polar o-Hf0.5Zr0.5O2 with 6.25% of the cations replaced by Cr and 1.56% of the O sites left vacant as compensation, zero stress, one Hf15Zr15Cr2O63 special quasirandom structure (SQS) | DFT (PBEsol) (remark: not checked against measurements) | one third of the trace of the optical dielectric tensor 5.42
amorphous InGaZnO4 of low density (5.24 g/cm³), In atom (bonded to 5 O; 3.79 Å from the defect) at interstitial H (charge -1; as a hydroxyl; nearest metals In at 2.6 Å, In at 2.6 Å, Ga at 2.7 Å, Ga at 2.8 Å and In at 2.8 Å) | HSE06 on r2SCAN geometries (remark: such values missed their lab check, which had only other elements; a learned potential made the glass; metals trap two of the electrons, and in HSE06 such forms are almost never as stable as charge +1) | ¹¹⁵In nuclear quadrupole coupling constant (C_Q) 233 MHz
TiCl4/H/Si0.5Ge0.5(100)-(2×1) with 1 ML H, i.e. one H per surface dimer atom, intact molecule, surface coverage 0.82 nm^-2 | HSE06-D3//r2SCAN+rVV10 (remark: not checked against measurements; one random arrangement of the alloy) | adsorption energy (negative if bound) -0.61 eV
Si(001)-(2×1):H surface (termination intact outside the sites involved), band of the Ge-Si stretch of SiH3 bonded to Ge (one mode per cell) at the reacting site after the step SiH3CH3(g) → SiH3* + CH3* (at neighbouring atoms of two dimers in one row (bare Ge and bare Ge)), 2.4 nm² supercell | rev-vdW-DF2 (remark: the product may have lower forms) | average length of the stretching bonds 2.390 Å
SiF/C54-TiSi2(131) adlayer (Si/Ti-terminated substrate, axes a < b < c), 1.11 nm² surface supercell | rev-vdW-DF2 | Φ(θ = 14.5 nm⁻²) 6.80 eV | mean Bader charge per adsorbate at 14.5 per nm² -0.12 e | Φ(θ = 16.3 nm⁻²) 7.06 eV | mean Bader charge per adsorbate at 16.3 per nm² -0.12 e
gas-phase EI fragmentation TaCl2I + e⁻ → [TaCl2]⁺ + I + 2e⁻ | ωB97M-V//ωB97X-D3(BJ) (remark: not checked against measurements; includes a large, rough spin-orbit shift; a ground state's spin is unsure) | thermodynamic threshold energy at 0 K 11.00 eV
bond scission in adsorbed AlH(N(CH3)3) yielding the adsorbates AlH and N(CH3)3 on the Ir(111) facet | optB88-vdW//rev-vdW-DF2 (remark: this method puts whole depositions too far uphill; a bond is so stretched that an adsorbate may be little more than its pieces) | energy change of the surface reaction, each species adsorbed on its own 0.41 eV
the aqueous cleavage of the Ge-Ge bond of Ge(GeH3)(SiH3)(OH)-GeH3 (a cluster model of SiGe) by OH⁻, 3 further explicit waters, etchant at 1 mol/L, associative path | ωB97M-V/SMD//B3LYP-D4 (remark: this method missed its lab check; ωB97M-V's barriers for Ge and SiGe are far above those from measured etch rates) | Gibbs free energy barrier at 25 °C (largest rise from the reactants or any preceding minimum) 83.2 kJ mol⁻¹ | common logarithm of the transition-state theory (TST) rate per bond per second in 1 molar etchant at 25 °C -1.8 | base-10 logarithm of the second-order rate constant per bond in L/(mol·s) from the Eyring equation at 25 °C and infinite dilution -1.8
gaseous WO2(OH), name: hydroxodioxotungsten | binary-encounter-Bethe (BEB) theory on Hartree-Fock orbitals with an ωB97M-V threshold (remark: not checked against measurements; Hartree-Fock's electronic state may differ from DFT's) | Maxwellian electron-impact ionization rate coefficient at Te = 2 eV 9.8e-17 m³/s | Maxwellian electron-impact ionization rate coefficient at Te = 3 eV 9.4e-16 m³/s | Maxwellian electron-impact ionization rate coefficient at Te = 5 eV 7.4e-15 m³/s | Maxwellian electron-impact ionization rate coefficient at Te = 10 eV 4.5e-14 m³/s
gas-phase dissociation InMe2(tBu) → InMe2 + tBu | r2SCAN-D4//ωB97X-D3(BJ) (remark: not checked against measurements) | bond dissociation energy at 0 K 1.85 eV
2H-WS2 (P63/mmc) with N on 2.08% of the S sites (7.7×10²⁰ cm⁻³), bulk layered crystal, periodic array of neutral dopants, at the undoped r2SCAN+rVV10 lattice, no spin-orbit coupling | TASK on r2SCAN+rVV10 geometries (remark: the same calculation in HSE06 missed its lab check; the mass is rough, as the band is strongly mixed) | m*_opt (holes) 0.835 m_0 | unscreened plasma frequency 1.12 eV
clean (110) facet of W, reaction HfI4 → HfI3* + I* at a full inhibitor layer of butanethiol (bound by BuSH → C4H9* + S* + ½ H2; 2.7 per nm²), less one molecule per cell,, 1.48 nm² surface unit cell | r2SCAN+rVV10 (remark: not checked against measurements; the inhibitors move aside, over an unknown barrier) | reaction energy from the separated reactants to the adsorbed products -3.53 eV
uncovered (0001) face of ruthenium, C atom (in CO; bonded to O, and to 3 Ru of the surface) of reacted tricarbonyl(1,3-cyclohexadiene)ruthenium (split into C8H8O2Ru (on Ru) and CO (on Ru)), adsorbed at an areal density of 0.99/nm² | PBEsol ΔSCF on r2SCAN+rVV10 geometries (remark: its lab check passed, but had no case like this; other products may be lower) | C 1s binding energy (referenced to the Fermi level, calibrated to one measured line) 285.19 eV
a-InGaZnO (In:Ga:Zn = 2:3:1), In atom (bonded to 5 O and 1 H; to 6 O without the defect; 2.03 Å from the defect) at an O vacancy holding one H (charge +1; as H on metal; the missing O was bonded to 1 In and 2 Ga; nearest metals Ga at 1.7 Å, In at 2.0 Å, Ga at 2.8 Å, Ga at 2.9 Å and Ga at 3.3 Å) | r2SCAN meta-GGA (remark: not checked against measurements; a learned potential made the glass; without the cell's charged background, about 0.2 eV higher per unit of positive charge; with the core hole its sign may differ) | initial-state ΔBE(In 1s) vs. the In mean in the defect-free film 0.70 eV | In 1s binding energy shift in the initial-state approximation, relative to the same atom without the defect 0.43 eV
gas-phase ion-pair process e + CH2ClCH2Cl → CH2Cl⁺ + CH2Cl⁻ + e, parent molecule: 1,2-dichloroethane | PBE0-D3(BJ)//ωB97X-D3(BJ) (remark: not checked against measurements) | thermodynamic threshold energy at 0 K 11.91 eV
AlH2(Me-amd)* decomposition to AlH2* and Me-amd* on Rh(111), Me-amd: N,N'-dimethylacetamidinate | RPBE//rev-vdW-DF2 (remark: this method puts whole depositions too far uphill; a bond is so stretched that an adsorbate may be little more than its pieces) | energy change of the surface reaction, each species adsorbed on its own 1.31 eV